First-principles data

α-quartz GeO₂ in P3₁21, Mg_Ge center / DFT-HSE06 (remark: the carriers may be the host's own; a charge may not be stable; the host's gap may be too narrow) / transition level (+4/+3) above E_v 0.78 eV / transition level (+4/+3) below E_c 5.07 eV
clean Ru(0001) surface, reaction [C4H11O3P]* + Ru(dmbd)(CO)3 → [C4H11O3P]Ru(dmbd)(CO)2* + CO (Ru(dmbd)(CO)3 = tricarbonyl(2,3-dimethylbutadiene)ruthenium) at a full inhibitor layer of butylphosphonic acid (bound by BuPO3H2 → PC4H10O3* + ½ H2; 5.7 per nm²), less one molecule per cell,, 1.57 nm² periodic slab model / r²SCAN+rVV10 (remark: not checked against measurements; a spectator ligand has slipped on or left its metal; the reference layer relaxed to a lower form) / reaction energy from the separated reactants to the adsorbed products 2.19 eV / energy of the separated products relative to the separated reactants 2.35 eV
ZnMe2 adsorbed on fluorinated monoclinic HfO2(-111), with 18.3 F per nm², coverage 0.76 per nm², intact / RPBE-D3//r²SCAN+rVV10 (remark: not checked against measurements; the surface is metastable, as it has a lower form) / adsorbate binding energy E_b (more negative = stronger binding) -0.39 eV
SiH₂I* → SiH₂* + I* step on the Si-terminated PtSi(011) slab (axes b < a < c) / optB88-vdW//rev-vdW-DF2 (remark: the same calculation in rev-vdW-DF2 missed its lab check) / activation energy from the adsorbed reactant 0.27 eV
sinoite (Si₂N₂O), Sn_Si center, charge 0, atom: O with 1 Si at 1.62 Å and 1 Sn at 1.92 Å, 1.9 Å from the defect / PBEsol ΔSCF on r²SCAN geometries (remark: such values missed their lab check) / O 1s binding energy shift with respect to the pristine bulk -0.54 eV
AlH(CH₃)Cl* fragmentation step giving AlHCl* + CH₃* on a RhAl(110) slab with an Al/Rh mixed termination / r²SCAN+rVV10//rev-vdW-DF2 (remark: this method puts whole depositions too far uphill; a bond is so stretched that an adsorbate may be little more than its pieces) / surface reaction energy ΔE, each adsorbate in its own cell 0.09 eV
the gas-phase dissociative ionization e⁻ + SiF3(NEt2) → SiF2(NEt2)⁺ + F + 2 e⁻ / ωB97M-V//ωB97X-D3(BJ) (remark: not checked against measurements) / minimum energy thermochemically required for the reaction at 0 K 13.85 eV
polar orthorhombic (Pca21) ZrO₂ with Mg on 3.12% of the cation sites and compensating vacancies on 1.56% of the O sites, (001) film, in-plane biaxial strain -2%, a single quasi-random Zr₃₁MgO₆₃ configuration / DFT (LDA) (remark: not checked against measurements) / a-axis lattice constant 5.099 Å / unit-cell parameter b 4.914 Å / lattice constant c 5.115 Å
vacancy-compensated Sr-doped ZrO₂ (monoclinic, P21/c) with 3.12% Sr on cation sites and 1.56% vacancies on O sites, coherent with the (001) plane of the polar phase at -1% biaxial strain, in its own most stable orientation, one SQS supercell (Zr₃₁SrO₆₃) / HSE06 on r²SCAN+rVV10 geometries (remark: not checked against measurements) / calculated VBM–CBM gap (counting any defect levels) 5.3 eV
the gas-phase ion-pair formation e⁻ + IrCp(CO)(NCMe) → IrCp(CO)⁻ + MeCN⁺ + e⁻, NCMe: acetonitrile / B2GP-PLYP-D3(BJ)//ωB97X-D3(BJ) (remark: not checked against measurements) / minimum energy thermochemically required for the reaction at 0 K 12.17 eV
SiH₃Cl* → SiH₂Cl* + H* on the Ni/Si-terminated NiSi(010) surface (lattice parameters b < a < c) / r²SCAN+rVV10//rev-vdW-DF2 (remark: not checked against measurements) / surface reaction energy ΔE, each adsorbate in its own cell -0.64 eV
gas-phase dissociative electron attachment e⁻ + NEt3 → CH3CH2N(CH2)CH2CH3 + CH3⁻, parent molecule: triethylamine / r²SCAN-D4//ωB97X-D3(BJ) (remark: not checked against measurements) / minimum energy thermochemically required for the reaction at 0 K 3.13 eV
SiO₂/4H-SiC (polar faces, model 3), added C atom (bonded to 1 O at 1.28 Å, 1 C at 1.40 Å and 1 Si at 2.12 Å; 0.4 Å into the amorphous SiO2 from the interface at the C face (000-1) of 4H-SiC) at interstitial C (charge 0; 0.4 Å into the amorphous SiO2 from the interface at the C face (000-1) of 4H-SiC) in a stack / DFT-HSE06 (remark: one small model of the interface; a lower structure may be missing) / q_IAO(C) in the ground state 0.10 e
Ti substituting for Ru at the Σ5 (310)[001] symmetric tilt grain boundary in CsCl-type RuAl, 1.18 solute atoms per nm² / r²SCAN + Landauer transport (remark: this method missed its lab check on pure metals' clean boundaries; may not be converged) / added area-specific resistance vs. the undoped boundary 0.010 fΩ m² / ASR (area-specific resistance) 2.40 fΩ m² / 1 − T̄ (T̄ = mean electron transmission probability) 75.8 % / Landauer–Büttiker conductance per unit area 0.3160 ×10¹⁵ S/m²
gaseous MoO2Cl2(CO) / PBE0-D3(BJ) / Mo-O bond distance, center to ligand 1.662 Å / Mo-Cl bond distance, center to ligand 2.258 Å / Mo-C bond distance, center to ligand 3.073 Å / intrinsic atomic orbital charge on the central Mo 1.56 e / net atomic charge of the central molybdenum atom by Bader partitioning 2.49 e
formation of the CrO(OH)⁺/O⁻ ion pair in electron collisions with free CrO₂(OH) molecules / ωB97M-V//ωB97X-D3(BJ) (remark: not checked against measurements; unsure, as CCSD(T) disagrees; the double hybrid and the other functionals disagree) / minimum energy thermochemically required for the reaction at 0 K 11.65 eV
the gas-phase dissociative ionization e⁻ + W(NMe2) → W⁺ + NMe2 + 2 e⁻ / ωB97M-V//ωB97X-D3(BJ) (remark: not checked against measurements) / minimum energy thermochemically required for the reaction at 0 K 11.17 eV
the reaction cyclo[CH(SiCl2)CHCHCHCH]* → (Cp)* + SiCl2* on Co/Si-terminated CoSi(100) / harmonic transition-state theory on rev-vdW-DF2 (remark: this method missed its lab check on barriers) / decadic logarithm of the forward rate coefficient in s⁻¹ at 200 °C 6.5 / decadic logarithm of the forward rate coefficient in s⁻¹ at 300 °C 7.7 / decadic logarithm of the forward rate coefficient in s⁻¹ at 400 °C 8.6 / 300 °C reverse rate constant per site at unit coverages, log10(k/s⁻¹) 9.4
gas-phase reaction e + MgF(NH₂) → NH₂⁺ + MgF + 2e / PBE0-D3(BJ)//ωB97X-D3(BJ) (remark: not checked against measurements) / minimum energy thermochemically required for the reaction at 0 K 14.42 eV
AlMe3 adsorbed on Si(100)-(2×1), with one Cl on each dimer atom, coverage 0.85 per nm², reacted: split into AlC2H6Cl (with Cl from the surface, unbound) and CH3 (on Si), 1 Al-C bond opened / rev-vdW-DF2//r²SCAN+rVV10 (remark: not checked against measurements; counts from the monomer, though the vapour can be largely dimers; other products may be lower) / reactive adsorption energy from the gas (negative if exothermic) -1.33 eV
the gas-phase dissociation OsBr3⁺ → OsBr2⁺ + Br / ωB97M-V//ωB97X-D3(BJ) (remark: not checked against measurements) / fragmentation energy at 0 K 3.00 eV
gas-phase reaction BCl2(OtBu) → BCl2(OH) + Me2C=CH2 / transition-state theory on PBE0-D3(BJ) (remark: not checked against measurements) / decadic logarithm of k∞ in s⁻¹ at a temperature of 200 °C -6.3 / decadic logarithm of k∞ in s⁻¹ at a temperature of 300 °C -2.6 / decadic logarithm of k∞ in s⁻¹ at a temperature of 400 °C -0.1
gas-phase reaction [Mg(SiH3)2]2 → 2 Mg(SiH3)2 / PBE0-D3(BJ) (remark: not checked against measurements) / dissociation enthalpy (T = 298 K) 96.9 kJ mol⁻¹ / entropy of reaction at 298 K and 1 bar 182 J/(mol K)
gas-phase ion-pair formation e⁻ + TiCl3(acac) → TiCl2(acac)⁺ + Cl⁻ + e⁻, acac: acetylacetonato / ωB97M-V//ωB97X-D3(BJ) (remark: not checked against measurements) / minimum energy thermochemically required for the reaction at 0 K 6.34 eV